Simulation summary

According to r2SCAN, Si: silicon with 1 B and 3 O added, and 1 Si removed, in charge state −1, structure 7cc999 has a ΔE vs. initial structure of -1.05 eV.
At the r2SCAN level, HfO2: monoclinic HfO2 with 1 O and 1 H added, in charge state +1, structure 46d064 shows a ΔE vs. initial structure of 0.20 eV.
According to PBEsol, ZrO2: monoclinic ZrO2 with 1 Nb added, and 1 O and 1 Zr removed, in charge state +1, structure 46653a has a ΔE vs. initial structure of -0.51 eV.